Computed values

Compound	Theory	E$_{f}$(V_O) at the surface [eV]
M-LiTa$_{3}$O$_{8}$	r2SCAN meta-GGA	5.52